r2SCAN+rVV10 gives thiospinel CuRh2S4 a density of 5.67 g/cm³, an energy relative to the most stable decomposition products of -36 meV/atom, a cohesive energy per atom of 4.59 eV atom⁻¹ and an electronic density of states at the Fermi level N(E_F) of 0.74 per eV per atom. Experiment gives it a density of 5.48 g/cm³ (cuprorhodisite).
DFT-r2SCAN gives CuLuSn in P63mc a density of 9.69 g/cm³, an energy relative to the most stable decomposition products of 14 meV/atom, a cohesive energy per atom of 4.43 eV atom⁻¹ and an electronic density of states at the Fermi level N(E_F) of 0.12 per eV per atom.
r2SCAN+rVV10 predicts that praseodymium gallate in Pnma has a density of 7.39 g/cm³ and an energy relative to the most stable decomposition products of -30 meV/atom. As measured, it has a density of 7.399 g/cm³ (perovskite, from unit-cell volume).
DFT-r2SCAN gives yttrium molybdate in Pba2 a density of 3.86 g/cm³, an energy relative to the most stable decomposition products of 7 meV/atom and a cohesive energy per atom of 6.21 eV atom⁻¹. In the lab, Y2Mo3O12 (tetragonal, P-421m) shows a density of 4.79 g/cm³.
DFT-r2SCAN gives tetragonal gadolinium dicarbide a density of 6.93 g/cm³, an energy relative to the most stable decomposition products of 32 meV/atom, a cohesive energy per atom of 6.72 eV atom⁻¹ and an electronic density of states at the Fermi level N(E_F) of 0.26 per eV per atom. Experiment gives it a density of 6.9 g/cm³.
r2SCAN+D4 predicts that NbS6Ta2 in P-31m has a density of 6.04 g/cm³, an energy relative to the most stable decomposition products of 29 meV/atom and an electronic density of states at the Fermi level N(E_F) of 0.57 per eV per atom.
r2SCAN+rVV10 predicts that ordered CdSe0.75S0.25 in Pmm2 has a density of 5.42 g/cm³, an energy relative to the most stable decomposition products of 4 meV/atom and a cohesive energy per atom of 2.80 eV atom⁻¹.
DFT-r2SCAN gives AlDyIr in Pnma a density of 11.16 g/cm³, an energy relative to the most stable decomposition products of -27 meV/atom and an electronic density of states at the Fermi level N(E_F) of 0.53 per eV per atom.